First-principles data

## BaTi2As2O (P4/mmm, No. 123)
r2SCAN results
formation enthalpy: -1.8 eV atom⁻¹

## Ca2AsI (R-3m, No. 166)
r2SCAN+rVV10 results
formation enthalpy: -1.7 eV atom⁻¹

## BiBeO(PO4) (P21/c, No. 14)
r2SCAN results
formation enthalpy: -2.2 eV atom⁻¹

## W2NiPt3 (Pmmn, No. 59)
r2SCAN results
formation enthalpy: -0.2 eV atom⁻¹